DFT results

1. Ti(CH3CH(CH3)O)4 adsorbed on Si-terminated C54-TiSi2(111) precovered with 4.4 I per nm², 1.82 nm² of surface per periodic cell: RPBE//rev-vdW-DF2 (remark: the same calculation in rev-vdW-DF2 missed its lab check on clean surfaces) adsorbate binding energy (negative = attractive) 0.36 eV
2. Rh(Me-amd)(CO)2 adsorbed on Rh(111) precovered with 15.9 Zn per nm², 1.57 nm² cell, Me-amd: N,N'-dimethylacetamidinate: optB88-vdW//rev-vdW-DF2 (remark: the same calculation in rev-vdW-DF2 missed its lab check on clean surfaces) adsorbate binding energy (negative = attractive) -1.45 eV
3. HI coadsorbed with acac on Ru(0001) (acac preadsorbed at 2.5 nm⁻²), 1.59 nm² cell, acac: acetylacetonate: r2SCAN+rVV10//rev-vdW-DF2 (remark: the same calculation in rev-vdW-DF2 missed its lab check on clean surfaces; an adsorbed state may be short-lived; only a state on top of the layer, and a chemisorbed one may have been missed) adsorbate binding energy (negative = attractive) -0.53 eV
4. pyridine adsorbed on α-quartz SiO2(10-10) with 7.6 vicinal silanols per nm², adsorbed without dissociation, 0.76/nm²: HSE06-D3//r2SCAN+rVV10 (remark: the same calculation in r2SCAN+rVV10 missed its lab check) electronic adsorption energy ΔE_ads, exothermic negative -0.84 eV
5. Zr(NMe2)4 adsorbed on Ge(100)-(2×1), with one OH and one H on each dimer, and every OH on the same side of the row, adsorbed without dissociation, 0.78/nm²: RPBE-D3//r2SCAN+rVV10 (remark: not checked against measurements; at best metastable, as a reacted form is lower in r2SCAN+rVV10) electronic adsorption energy ΔE_ads, exothermic negative -1.14 eV
6. H₂-adsorbed hydroxylated bixbyite Y₂O₃ (111) surface, 3.1 bridging OH groups/nm², adsorbed without dissociation, 0.52/nm²: r2SCAN+rVV10 (remark: not checked against measurements) electronic adsorption energy ΔE_ads, exothermic negative -0.14 eV
7. iodine atom adsorbed on Co/Si-terminated CoSi (100) with a prior I coverage of 5.1 per nm², 1.17 nm² of surface per periodic cell: rev-vdW-DF2 (remark: this method missed its lab check on clean surfaces; the layer rearranges into a higher form than its reference, and a lower one may exist; the search may have missed a lower arrangement of the layer) adsorbate binding energy (negative = attractive) -1.42 eV, adsorption energy penalty vs. the clean surface (positive = weaker binding) 1.29 eV
8. acetic acid adsorbed on Si(111), with one F on each top Si atom, adsorbed without dissociation, 0.87/nm²: r2SCAN+rVV10 (remark: not checked against measurements; an idealized termination) electronic adsorption energy ΔE_ads, exothermic negative -0.62 eV
9. SiCl₄ on Si-terminated NiSi₂(111) with 1.7 preadsorbed PF₃ per nm², 1.15 nm² of surface per periodic cell: rev-vdW-DF2 (remark: this method missed its lab check on clean surfaces) adsorbate binding energy (negative = attractive) -0.46 eV, adsorption energy penalty vs. the clean surface (positive = weaker binding) -0.05 eV
10. AlH₃(N(CH₃)₃) on the Cl-covered Mo(110) surface (8.0 Cl nm⁻²), 1.12 nm² of surface per periodic cell: r2SCAN+rVV10//rev-vdW-DF2 (remark: the same calculation in rev-vdW-DF2 missed its lab check on clean surfaces; the layer rearranges into a higher form than its reference, and a lower one may exist; it may split as it lands) adsorbate binding energy (negative = attractive) -1.98 eV
11. ZnEt2 adsorbed on bare monoclinic WO3(001), adsorbed without dissociation, 0.92/nm²: HSE06-D3//r2SCAN+rVV10 (remark: not checked against measurements; the gap nearly closes, so it's sensitive to the cell and method; at best metastable, as a reacted form is lower in r2SCAN+rVV10) electronic adsorption energy ΔE_ads, exothermic negative -1.06 eV
12. ZnEt2 adsorbed on bare anatase TiO2(001), adsorbed without dissociation, 0.78/nm²: rev-vdW-DF2//r2SCAN+rVV10 (remark: not checked against measurements; the real surface's reconstruction is left out; the surface is metastable, as it has a lower form; at best metastable, as a reacted form is lower in r2SCAN+rVV10; a bond of the surface opens) electronic adsorption energy ΔE_ads, exothermic negative -1.11 eV
13. adsorbed I atom on the Si-terminated (011) surface of PtSi (cell axes b < a < c) carrying 17.7 preadsorbed Pt per nm², 1.58 nm² of surface per periodic cell: rev-vdW-DF2 (remark: this method missed its lab check on clean surfaces) adsorbate binding energy (negative = attractive) -2.88 eV, adsorption energy penalty vs. the clean surface (positive = weaker binding) -0.15 eV
14. SiF₃I adsorbed on the (110) facet of Mo₅Si₃ with Si as the terminating layer: optB88-vdW//rev-vdW-DF2 (remark: the same calculation in rev-vdW-DF2 missed its lab check) adsorbate binding energy (negative = attractive) -0.40 eV, energy of formation from HF(g), SiH₄(g), HI(g) and H₂(g) -5.00 eV
15. AlH3(N(CH3)3) adsorbed on Al-terminated RuAl(100) precovered with 1.9 chd per nm², 1.61 nm² cell, chd: 1,3-cyclohexadiene: r2SCAN+rVV10//rev-vdW-DF2 (remark: the same calculation in rev-vdW-DF2 missed its lab check on clean surfaces) adsorbate binding energy (negative = attractive) -2.52 eV
16. adsorbed HfI₄ on a bare monoclinic ZrO₂ (-111) surface, adsorbed without dissociation, 0.75/nm²: RPBE-D3//r2SCAN+rVV10 (remark: not checked against measurements) electronic adsorption energy ΔE_ads, exothermic negative -3.03 eV